First-principles data

crystal & symmetry & system & method & lowest ω_opt(Γ) (< 0 if imaginary) [1/cm] \\
\hline
Zr-Pd-Pt compound Zr10PdPt & C2/m, no. 12 & - & GGA-PBEsol & 15.83 \\
Mn2B2Ge & Cmmm, no. 65 & - & PET-OMat-S (machine-learned potential) & 150.7 \\
strontium gallium arsenide (SrGa2As2) & R-3m, no. 166 & - & SevenNet-l3i5 (machine-learned potential) & 58.26 \\
PbHgSSe & P2/m, no. 10 & - & PET-OMAD-S (machine-learned potential) & -92.66 \\
zinc cadmium telluride (Zn2CdTe3) & Cmc21, no. 36 & - & GGA-PBEsol & 34.21 \\
Ca4MgZn3Ge4 & Imm2 & - & SevenNet-0 (machine-learned potential) & -69.87 \\
Pd4CdO8 & R-3m & - & SevenNet-l3i5 (machine-learned potential) & 32.59 \\
Cd-In compound Cd3In & Pm-3m, no. 221 & +0.8% equibiaxial strain in (001) & GGA-PBEsol & 58.84 \\
AgGaClBr3 & P1, no. 1 & - & r²SCAN & 25.65 \\
CuBSi4N4 & P-43m, no. 215 & - & GGA-PBEsol & -95.36 \\
Sc-Pt-Ag-Ga compound Sc4PtAg2Ga & R-3m, no. 166 & - & PET-OMat-S (machine-learned potential) & 47.99 \\
CaPbZn2O2S2 & P3m1, no. 156 & - & rev-vdW-DF2 & 46.79 \\
NaCl-type neptunium monosulfide & - & +0.8% equibiaxial strain in (001) & GGA-PBEsol & 299.5 \\
Rh-Ni-Ag-In compound RhNiAgIn3 & Amm2, no. 38 & - & MACE-MPA-0 (machine-learned potential) & 19.06 \\
mercury zinc sulfide (HgZnS2) & R3m, no. 160 & - & AM05 & 44.20 \\
TaNbAs2 & Imm2 & +2.4% biaxial strain in the (001) plane & vdW-DF2 & 110.1 \\
Ca2NiCd3Ga4 & P-4m2 & - & GGA-PBEsol & 42.32 \\
MgHg2S3 & P-3m1 & - & PET-OMAD-S (machine-learned potential) & -93.16 \\
Hf4Ta4MnFe7 & P-43m & - & GGA-PBEsol & 83.43 \\
ScGaGe & Cmcm & - & PET-MAD-S 1.6 (machine-learned potential) & 88.03 \\
Co-Pt-Cu-Al compound CoPtCu3Al3 & P4mm, no. 99 & - & MACE-MPA-0 (machine-learned potential) & 83.25 \\
Ba-Ir-Al-Tl compound Ba2Ir2Al7Tl & P2/m, no. 10 & - & GGA-PBEsol & 31.53 \\
AgInTe2 (silver indium telluride) & Amm2, no. 38 & - & SevenNet-l3i5 (machine-learned potential) & 15.73 \\
W-Mo compound WMo3 & P2/m, no. 10 & - & EAM (force field) & 144.5 \\